{"compound": "Ra2FeGeO6", "space_group": "#4", "method": "DFT-r2SCAN", "computed least direct gap [eV]": 1.24}
{"compound": "KCuThS3 (potassium copper thorium sulfide)", "space_group": "#63", "method": "DFT-PBEsol", "density [g/cm³]": 4.92}
{"compound": "LiCo2CrS4", "space_group": "R-3m", "method": "DFT-r2SCAN", "magnetic moment [μB/atom]": 0.00}
{"compound": "Tl2Au4Se3 (thallium gold selenide)", "space_group": "#59", "method": "DFT-HSE06", "computed band gap [eV]": 1.49}
{"compound": "Pt2GeSiTe2", "space_group": "Cm", "method": "r²SCAN+rVV10", "formation energy [eV/atom]": -0.50}
{"compound": "Ti6ZnGe (titanium zinc germanide)", "space_group": "#225", "method": "DFT-r2SCAN", "largest atomic moment [μB]": 0.43, "magnetisation [T]": 0.00, "size of the spin polarisation at Fermi level [%]": 0.0, "lead of parallel spins over the best other order [meV per magnetic atom]": -5}
{"compound": "PbCdIn2Te4 (lead cadmium indium telluride)", "space_group": "#123", "method": "r²SCAN+rVV10", "magnetic moment [μB/atom]": 0.00}
{"compound": "YNbN2I2", "space_group": "#12", "method": "r²SCAN+D4", "density [g/cm³]": 5.07}
{"compound": "FeZn", "space_group": "P4/mmm", "method": "DFT-r2SCAN", "formation energy [eV/atom]": -0.01}
{"compound": "Na2MnCl4 (sodium manganese chloride)", "space_group": "#55", "method": "DFT-r2SCAN", "formation energy [eV/atom]": -1.89}
{"compound": "EuYClF4", "space_group": "#129", "method": "DFT-r2SCAN", "remark": "the magnetic order is undecided", "magnetic moment [μB/atom]": 1.00}
{"compound": "RbMgP (rubidium magnesium phosphide)", "space_group": "#129", "method": "DFT-PBE", "volume [Å³/atom]": 27.4}